First-principles data

r2SCAN run on Cr7Gd8O24 [P-1] finished: formation energy = -3.08 eV/atom
r2SCAN run on Nb3BiAg3Na9O16(13-41) slab [R3m] (remark: may be polar) finished: surface energy per unit area = 0.65 J/m2
HSE06+D3 run on ThCl2 [P63/mmc] finished: calculated bandgap energy = 0.68 eV
r2SCAN run on chalcopyrite InLiSe2 finished: volume = 26.3 Å³/atom
r2SCAN run on BeZnGe2As4 [Pc], (010) surface finished: surface energy per unit area = 0.71 J/m2
r2SCAN run on Fe6Ge2B [P-62m] finished: magnetic moment = 1.52 μ_B/atom
r2SCAN run on AuMn2Te6 [Pnnm] finished: modulus of rigidity = 19 GPa, Young's modulus = 47 GPa
r2SCAN run on Ru4HgAg3O12 [R3m], neutral vacancy on the oxygen sublattice (VO) finished: vacancy-induced Δμ_tot = -1.28 μB
r2SCAN run on Zn11Li13N12 [P1] finished: calculated bandgap energy = 0.00 eV
r2SCAN run on AuAg2Sb [Cmcm] finished: volume = 20.7 Å³/atom
the RPA on parting layers (on PBEsol's orbitals, with r2SCAN+rVV10's spacing and relaxation) run on NaSbO4H2 [C2/m] finished: exfoliation energy per unit area at the RPA level = 36.1 meV/Å^2
HSE06 run on Nb6SrO16 [Amm2] finished: calculated bandgap energy = 3.15 eV
the study of adsorption in BEEF-vdW (on RPBE's structures) run on AgMg8Cd7Te16 [P-4], (100) surface, slab: large finished: σ_BEEF-vdW(ΔE_ads(Cl)) = 0.18 eV
LDA run on LiCu2P [P-3m1] finished: volume = 12.2 Å³/atom
r2SCAN run on Ta3Cu6La3Ba6O25 [Pmmm], neutral vacancy on the oxygen sublattice (VO) finished: vacancy-induced Δμ_tot = 0.00 μB
learned potential, on a structure that it relaxed and DFT didn't run on CeB2C2(001) slab [P4/mbm], slab: large finished: MLIP adsorption energy of H (MLIP-relaxed structure, no DFT relaxation) = -0.86 eV